First-principles data

Calculations on PtTa4Si [P4/mcc, tetragonal] with r2SCAN yield a shear modulus μ of 103 GPa, a Young's modulus E of 269 GPa, a lateral contraction ratio ν of 0.31, a mass per unit volume of 15.6 g/cm³, a hydrostatic bulk modulus of 233 GPa and a universal anisotropy factor A_U of 0.40.